Calculated properties

We ran DFT-HSE06 on Pt_Al in α-Al2O3 (space group #167) (in its lowest form at each charge) (remark: not checked against measurements) and found that its change in charged-state formation energy at EF = VBM, q = +1, hydrostatic ΔV/V = -1.5% is 162 meV, its change in charged-state formation energy at EF = VBM, q = +1, hydrostatic ΔV/V = +1.5% is -155 meV, its change in defect formation energy at -2% biaxial strain in the (001) plane for charge state +1, with the Fermi level at the VBM is 397 meV, its change in defect formation energy at +2% biaxial strain in the (001) plane for charge state +1, with the Fermi level at the VBM is -180 meV, its strain-induced shift in formation energy for the lowest-energy defect orientation, uniaxial stress along [100], -1% strain, q = +1, EF = E_VBM is 71 meV and its strain-induced shift in formation energy for the lowest-energy defect orientation, uniaxial stress along [100], +1% strain, q = +1, EF = E_VBM is -30 meV.

When the F_O–S_O center in monoclinic HfO2 (space group #14) (in its lowest form at each charge) is calculated with DFT-HSE06 (remark: the pair may not be bound; not checked against measurements), the change in charged-state formation energy at EF = VBM, q = +3, hydrostatic ΔV/V = -1.5% is 153 meV, the change in charged-state formation energy at EF = VBM, q = +3, hydrostatic ΔV/V = +1.5% is -197 meV, the change in defect formation energy at -2% biaxial strain in the (001) plane for charge state +3, with the Fermi level at the VBM is 253 meV, the change in defect formation energy at +2% biaxial strain in the (001) plane for charge state +3, with the Fermi level at the VBM is -429 meV, the formation energy change ΔE_form at the VBM for defect charge +3 (uniaxial stress ∥ [100], -1% strain) is -11 meV and the formation energy change ΔE_form at the VBM for defect charge +3 (uniaxial stress ∥ [100], +1% strain) is 0 meV.

When the Al_Si–Al_Si center in beta-SiC (in its lowest form at each charge) is calculated with DFT-HSE06 (remark: the pair may not be bound; not checked against measurements), the change in charged-state formation energy at EF = VBM, q = -2, hydrostatic ΔV/V = -1.5% is 173 meV, the change in charged-state formation energy at EF = VBM, q = -2, hydrostatic ΔV/V = +1.5% is -172 meV, the strain-induced change in formation energy of the defect in charge state -2 with the Fermi level at the valence band maximum, most favourable orientation, (001) biaxial strain of -2% is 100 meV, the strain-induced change in formation energy of the defect in charge state -2 with the Fermi level at the valence band maximum, most favourable orientation, (001) biaxial strain of +2% is -632 meV, the strain-induced shift in formation energy for the lowest-energy defect orientation, uniaxial stress along [110], -1% strain, q = -2, EF = E_VBM is -69 meV and the strain-induced shift in formation energy for the lowest-energy defect orientation, uniaxial stress along [110], +1% strain, q = -2, EF = E_VBM is -165 meV.